Computed values

Compound  Theory  Remark  φBn [eV]  φBp [eV]
Ir(100)/ZnCr2O4(100) contact  r2SCAN+rVV10 with HSE06 band edges  this method failed a lab check: a barrier's change between two metals on one substrate  1.81  2.45
ZrZn–AlN(0001) interface  r2SCAN with HSE06 band edges  this method failed its lab check  2.47  3.14
Sr5Si3 on Si(001), with segregated Te  r2SCAN with HSE06 band edges  this method failed its lab check  0.36  0.76
Gd3Si5–ZnTe(110) interface  r2SCAN with HSE06 band edges  this method failed a lab check: a barrier's change between two contacts on one III–V crystal; this method failed a lab check: a barrier's change between two nitrides or other such compounds on Si or Ge; 4f levels left out  1.19  0.77
K on 6H-SiC(0001)  r2SCAN with HSE06 band edges  this method failed its lab check  0.01  2.89
PdSi–CdSe(10-10) interface  r2SCAN with HSE06 band edges  this method failed a lab check: a barrier's change between two contacts on one III–V crystal; this method failed a lab check: a barrier's change between two nitrides or other such compounds on Si or Ge  0.07  1.35
Ni3Si–4H-SiC(0001) interface  r2SCAN with HSE06 band edges  this method failed its lab check  1.79  1.35
LaPd5–Cd2SeTe(110) interface  r2SCAN with HSE06 band edges  this method failed its lab check  -0.28  1.38